With r²SCAN, we obtain for Ge on Si's site near the interface of nitrided SiO2 on the polar faces of 4H-SiC (3.2 Å into the 4H-SiC from interface 1, the Si face, (0001), of 4H-SiC against nitrided SiO2) (remark: one site in one model; shallow levels aren't counted) a stable charge state q for all Fermi levels in the 4H-SiC gap of 0.00 e.